- CsK2PuBr6 (space group P21/c): r2SCAN+U electric field gradient Vzz at Cs 1.49 ×10²¹ V/m², ηQ(Cs) 0.88, abs(CQ) for Cs 0.124 MHz, highest ν_NQR(Cs) 0.024 MHz, electric field gradient Vzz at K -1.24 ×10²¹ V/m², ηQ(K) 0.87
- Sn₂In₉Ba₃ (space group Immm, no. 71): r²SCAN electric field gradient Vzz at Sn -12.8 ×10²¹ V/m², ηQ(Sn) 0.32
- Cs₂Ba₂C₃O₉ (space group I2₁3, no. 199): r²SCAN electric field gradient Vzz at Cs -2.71 ×10²¹ V/m², ηQ(Cs) 0.00, abs(CQ) for Cs 0.224 MHz, highest ν_NQR(Cs) 0.048 MHz, electric field gradient Vzz at Ba 9.66 ×10²¹ V/m², ηQ(Ba) 0.00
- InYS₃ (space group R-3, no. 148): r²SCAN electric field gradient Vzz at S -6.60 ×10²¹ V/m², ηQ(S) 0.71, abs(CQ) for S 11.1 MHz, highest ν_NQR(S) 5.98 MHz
- AuAgHf₂ (space group P4mm, no. 99): r²SCAN electric field gradient Vzz at Ag -4.68 ×10²¹ V/m², ηQ(Ag) 0.00
- Al₂BaSb₂O₇ (space group R32, no. 155): r²SCAN electric field gradient Vzz at Ba -1.98 ×10²¹ V/m², ηQ(Ba) 0.00, abs(CQ) for Ba 11.3 MHz, highest ν_NQR(Ba) 5.65 MHz, electric field gradient Vzz at Al -0.65 ×10²¹ V/m², ηQ(Al) 0.00
- AlIn₂Y₃ (space group Cmmm, no. 65): r²SCAN electric field gradient Vzz at In -0.38 ×10²¹ V/m², ηQ(In) 0.44, abs(CQ) for In 7.16 MHz, highest ν_NQR(In) 1.17 MHz, electric field gradient Vzz at Al -0.32 ×10²¹ V/m², ηQ(Al) 0.27
- Rh₁₄NiMn (space group P4/mmm, no. 123): r²SCAN electric field gradient Vzz at Mn -0.75 ×10²¹ V/m², ηQ(Mn) 0.00, abs(CQ) for Mn 5.95 MHz, highest ν_NQR(Mn) 1.79 MHz, electric field gradient Vzz at Ni -0.67 ×10²¹ V/m², ηQ(Ni) 0.00
- Sr₄Se₃S (space group P2/c, no. 13): r2SCAN+rVV10 electric field gradient Vzz at S -0.21 ×10²¹ V/m², ηQ(S) 0.55, abs(CQ) for S 0.359 MHz, highest ν_NQR(S) 0.189 MHz
- Nb₂AcCsO₇ (space group P4/mmm, no. 123): r²SCAN electric field gradient Vzz at Nb -3.10 ×10²¹ V/m², ηQ(Nb) 0.00, abs(CQ) for Nb 24.0 MHz, highest ν_NQR(Nb) 4.00 MHz
- Ga₁₂Pt₆Sr (space group R-3m, no. 166): r²SCAN electric field gradient Vzz at Sr -3.09 ×10²¹ V/m², ηQ(Sr) 0.00, abs(CQ) for Sr 22.8 MHz, highest ν_NQR(Sr) 3.80 MHz
- Rb₆I₂BrCl₃ (space group C2/m, no. 12): r2SCAN+rVV10 electric field gradient Vzz at I 3.35 ×10²¹ V/m², ηQ(I) 0.30, abs(CQ) for I 55.7 MHz, highest ν_NQR(I) 16.4 MHz, electric field gradient Vzz at Br 2.18 ×10²¹ V/m², ηQ(Br) 0.55
- Fe₂Ba₄S₄I₅ (space group I4/m, no. 87): r2SCAN+rVV10 electric field gradient Vzz at Ba -3.86 ×10²¹ V/m², ηQ(Ba) 0.55, abs(CQ) for Ba 22.0 MHz, highest ν_NQR(Ba) 11.6 MHz, electric field gradient Vzz at Fe 7.65 ×10²¹ V/m², ηQ(Fe) 0.54
- platinum silicide (space group P4/nmm, no. 129): r²SCAN electric field gradient Vzz at Si -3.09 ×10²¹ V/m², ηQ(Si) 0.00
- Ti₂ScBa₃O₈ (space group P-3m1, no. 164): r2SCAN+U electric field gradient Vzz at Sc -1.27 ×10²¹ V/m², ηQ(Sc) 0.00, abs(CQ) for Sc 6.78 MHz, highest ν_NQR(Sc) 1.45 MHz, electric field gradient Vzz at Ti -4.32 ×10²¹ V/m², ηQ(Ti) 0.00
- Zr2AlN (space group P63/mmc): r²SCAN electric field gradient Vzz at Zr 2.89 ×10²¹ V/m², ηQ(Zr) 0.00, abs(CQ) for Zr 12.3 MHz, highest ν_NQR(Zr) 3.69 MHz, electric field gradient Vzz at Al -4.90 ×10²¹ V/m², ηQ(Al) 0.00
- C₈H₁₄Cl₄CuN₄S₂ (space group P-1, no. 2): r2SCAN+rVV10 electric field gradient Vzz at Cu -14.2 ×10²¹ V/m², ηQ(Cu) 0.12, abs(CQ) for Cu 75.7 MHz, highest ν_NQR(Cu) 37.9 MHz
- CuCeTeS (space group P2₁/c, no. 14): r²SCAN electric field gradient Vzz at S 3.62 ×10²¹ V/m², ηQ(S) 0.41, abs(CQ) for S 6.07 MHz, highest ν_NQR(S) 3.12 MHz
- Cs₂PoO₃ (space group P-3, no. 147): r2SCAN+rVV10 electric field gradient Vzz at Po -63.4 ×10²¹ V/m², ηQ(Po) 0.00, electric field gradient Vzz at O 11.3 ×10²¹ V/m², ηQ(O) 0.11, abs(CQ) for O 6.97 MHz, highest ν_NQR(O) 2.09 MHz
- PdMo₅V₆ (space group Immm, no. 71): r²SCAN electric field gradient Vzz at Pd 1.67 ×10²¹ V/m², ηQ(Pd) 0.32, abs(CQ) for Pd 26.6 MHz, highest ν_NQR(Pd) 7.83 MHz
- magnesium perchlorate (space group P2₁/c, no. 14): r²SCAN electric field gradient Vzz at Mg 0.25 ×10²¹ V/m², ηQ(Mg) 0.89, abs(CQ) for Mg 1.18 MHz, highest ν_NQR(Mg) 0.318 MHz, electric field gradient Vzz at Cl -2.45 ×10²¹ V/m², ηQ(Cl) 0.53
- RhSr₃Sb₂ (space group Pnma, no. 62): r2SCAN+rVV10 electric field gradient Vzz at Rh 8.37 ×10²¹ V/m², ηQ(Rh) 0.39
- Ca2Mg3Ga2 (space group C2/m): r²SCAN electric field gradient Vzz at Ca -0.79 ×10²¹ V/m², ηQ(Ca) 0.54, abs(CQ) for Ca 0.775 MHz, highest ν_NQR(Ca) 0.161 MHz, electric field gradient Vzz at Ga 5.50 ×10²¹ V/m², ηQ(Ga) 0.30
- Zn₂RhY (space group Cmcm, no. 63): r²SCAN electric field gradient Vzz at Y 5.09 ×10²¹ V/m², ηQ(Y) 0.87, electric field gradient Vzz at Rh 8.70 ×10²¹ V/m², ηQ(Rh) 0.20, electric field gradient Vzz at Zn 2.06 ×10²¹ V/m², ηQ(Zn) 0.67